LDA run on Zr2PdPt3Si4 (C222, no. 21) (remark: doubtful: it includes the strain energy of another functional's geometry) finished: enthalpy of mixing ΔH_mix from the I4/mmm end members ZrPt2Si2 and ZrPd2Si2 = -8.568 meV/atom